Simulation summary

We ran PET-OMat-S+D3(BJ) (machine-learned potential) on AlGaNP (space group P3m1) and found that its elastic tensor component C44 is 43.93 GPa, its Poisson's ratio (Voigt–Reuss–Hill average) is 0.287, its empirical-model Hv is 8.081 GPa, its polycrystalline longitudinal elastic wave velocity vl is 6.872 km/s, its polycrystalline transverse sound velocity is 3.753 km/s and its Debye temperature ΘD from the average sound velocity is 500.0 K. When ordered NiSi0.25Ge0.75 (space group P21/m) is calculated with PET-OMat-S (machine-learned potential), the mean atomic volume is 13 Å³ per atom. We ran PBE+D3(BJ) on PdTa2Se6 (space group C2/m) and found that its average interlayer spacing is 6.040 angstrom. We ran GGA-PBEsol on Al2Au2Pr (space group P4/nmm) and found that its mean atomic volume is 20 Å³ per atom. When the (0001) surface of hexagonal-diamond germanium (16.5 Å film with H-terminated surfaces) is calculated with HSE03, the ionization potential is 4.4 eV. As measured, Co (phase not stated) has an ordered moment of 1.71 μB (for Co, spin moment, 3d plus 4s, neutron diffraction). When dhcp Co (space group P63/mmc) is calculated with r²SCAN, the electronic density of states near the Fermi level (within about 0.2 eV) is 0.701 states/eV per atom, the Fermi-surface average of vF is 3.944 10⁵ m/s, the DOS spin polarization near EF is -63.33 % and the maximum local spin moment is 1.866 μ_B. When a two-dimensional structure of platinum disulfide (space group P-3m1) (N = 2 layers) is calculated with PBE+D3(BJ), the orientationally averaged effective hole mass (harmonic average) is 0.499 mₑ. We ran GGA-PBE on the (11-20) surface of Cd2Hg2S3Se (space group P3m1) (4.3 Å film) and found that its average nearest-neighbor distance ⟨dNN⟩ is 2.486 angstrom, its distance between the top and bottom atomic planes of the slab is 2.767 angstrom and its minimum distance between any two atoms is 2.463 angstrom.